Crystal  Symmetry  Theory  Highest polar LO phonon frequency [cm-1]
rhombohedral iridium trifluoride  R-3c  DFT-r2SCAN  601
uklonskovite (NaMg(SO4)F·2H2O)  -  DFT-r2SCAN  3639
tetragonal La1 O8 Sb2 Y1  I-4  DFT-r2SCAN  780
trigonal bismuth magnesium iridium oxide (BiMgIrO6)  P-31c  r2SCAN and PBEsol+U  617
tetragonal barium copper oxide (BaCu2O4)  I41/a  DFT-r2SCAN  676
C5H8LiNO4  P1  r2SCAN and r2SCAN+rVV10  3240
monoclinic silver gold aluminum fluoride (Ag2AuAlF6)  C2/m  DFT-r2SCAN  667
triclinic Na2 O7 Se2  P-1  DFT-r2SCAN  999
Al5P3Se3  Pmm2  DFT-r2SCAN  486
monoclinic Ag1 Ge1 La1 Te3  P21/m  r2SCAN and r2SCAN+rVV10  167
Mg4CdTe5  P3m1  r2SCAN and r2SCAN+rVV10  289
monoclinic lanthanum yttrium sulfide (LaY3S6)  P21/m  DFT-r2SCAN  359